PBEsol gives ordered ScTa0.5Nb0.5O4 (I-4) (remark: doubtful: it includes the strain energy of another functional's geometry) an enthalpy of mixing ΔH_mix from the I41/a end members ScTaO4 and ScNbO4 of 0.255 meV atom⁻¹.